{"compound": "NH2/NH-terminated β-Si3N4(0001) with 6.0 NH2 nm⁻² and 6.0 NH nm⁻²", "system": "surface N atom (bonded to 2 H and Si, and to Hf of the adsorbate; 0.1 Å above the adsorbate-free surface's top heavy atom) beside the adsorbed product of the step N-Hf(NH2)(NMe2)2* + NH3 → N-Hf(NH2)2(NMe2)* + HNMe2 (earlier: Hf(NMe2)4 binds at N-H and loses NMe2 as HNMe2, then NH3 replaces the grafted group's NMe2 with NH2, releasing HNMe2), coverage 0.67 × 10¹⁴ cm⁻²", "method": "r2SCAN ΔSCF on r2SCAN+rVV10 geometries", "remark": "its lab check passed, but had no case like this; the product may have lower forms", "N 1s core ionization energy (relative to the vacuum level of the surface with no adsorbate, calibrated using one experimental peak) [eV]": 402.63, "N 1s BE shift from the substrate signal [eV]": 2.21, "N 1s initial-state shift vs. the substrate line [eV]": 1.43, "final-state contribution to the N 1s core-level shift relative to the substrate peak [eV]": 0.78}